formula & space group & system & functional & remark & isotropic part of the ²⁹Si hyperfine tensor [MHz] & axial component b of the ²⁹Si hyperfine tensor (A∥ = a + 2b) [MHz] \\
\hline
elemental silicon & - & complex formed by an In substitutional and a B substitutional (In_Si–B_Si), charge -1, spin 1/2, about C3v symmetry, nucleus: Si with 4 Si at 2.36 to 2.39 Å, 3.54 Å from the atom with the most spin, mean of 3 alike & PBEsol on HSE06 geometries & the isotropic part lacks core polarization & -24.2 & -5.39 \\
4H-carborundum & P6_3mc, #186 & complex formed by O in an interstitial position and O in an interstitial position (O_i–O_i), 4H polytype, charge +1, spin 1/2, about Cs symmetry, nucleus: Si with 1 O at 1.71 Å and 3 C at 1.84 to 1.86 Å, 2.53 Å from the atom with the most spin & HSE06 & this charge is never the stable one; the isotropic part lacks core polarization & -30.3 & -0.90 \\
alpha-quartz silicon dioxide & P3_221, #154 & Si-site Sc (Sc_Si), charge 0, spin 1/2, about C1 symmetry, nucleus: Si with 4 O at 1.60 to 1.63 Å, 4.17 Å from the atom with the most spin & DD-PBE0 on HSE06 geometries & HSE06, which gave the structure, may spread the hole too far; the isotropic part lacks core polarization & 0.80 & -0.17 \\
beta-trisilicon tetranitride & - & Si-site Mn (Mn_Si), charge 0, spin 3/2, about Cs symmetry, nucleus: Si with 4 N at 1.69 to 1.74 Å, 2.97 Å from the atom with the most spin, mean of 2 alike & HSE06 & the isotropic part lacks core polarization & -7.13 & -0.73 \\